First-principles data

## BiScTeO6 (space group #163)
r2SCAN shifted to the HSE06 gap results
long-wavelength limit of the optical refractive index n∞: 2.10
electronic contribution to the dielectric constant: 4.42
n at 589 nm: 2.16
optical birefringence (λ → ∞): 0.044
589 nm birefringence: 0.042
Abbe number: 24